{"formula": "InGe", "sg": "P4/mmm", "xc": "DFT (PBEsol)", "remark": "doubtful: the k-mesh, or the interpolation on it, may be too coarse", "mixing energy relative to In and Ge in the I4/mmm structure [meV atom⁻¹]": 43.76}